First-principles data

monoclinic Cu$_2$MgSSe$_3$Si (Cm) | r2SCAN shifted to the HSE06 gap | refractive index n (λ → ∞): 2.53 | electronic contribution to the dielectric constant: 6.41 | index of refraction at 589 nm: 2.74 | birefringence in the long-wavelength limit: 0.102 | birefringence at 589 nm: 0.130 | E$_{onset}$ (direct absorption, α = 1/μm): 2.30 eV
monoclinic Br$_5$CuKPu (C2/c) | r2SCAN+rVV10 shifted to the HSE06 gap | calculated onset–gap separation (E$_{onset}$ − E$_{gap}$): 0.07 eV | E$_{onset}$ (direct absorption, α = 10/μm): 2.85 eV | optical absorption coefficient for vertical transitions at a wavelength of 589 nm: 0.00 per μm | ideal solar cell efficiency for a 0.5 μm thick absorber with direct absorption only: 7.3 %
monoclinic ORbSbSe (Cc) | r2SCAN+rVV10 | formation energy: -1.23 eV/atom
AgMg5S6 (C2/m) | r2SCAN meta-GGA | average interband ε₂ between 800 and 2500 nm: 4.8
tetragonal Ba$_2$FeO$_6$Re (I4/mmm) | HSE06 hybrid DFT | maximum absolute local magnetic moment on Fe (atomic-sphere integration): 3.48 μ_B | maximum absolute local magnetic moment on Re (atomic-sphere integration): 0.44 μ_B
triclinic CrO$_{24}$P$_6$Ti$_5$ (P1) | r2SCAN+U | site-resolved magnetic moment (Cr): -2.37 μ_B
monoclinic Cl$_4$CuHgRb (P2$_1$/m) | r2SCAN+rVV10 | atomic volume: 25.1 Å^3/atom
monoclinic PS$_5$Sc$_6$ (C2/m) | r2SCAN meta-GGA | single-crystal elastic constant C44: 82.5 GPa | single-crystal elastic constant C55: 80.5 GPa | single-crystal elastic constant C66: 62.5 GPa | single-crystal elastic constant C15: -25.4 GPa | single-crystal elastic constant C25: 25.6 GPa | single-crystal elastic constant C35: 0.2 GPa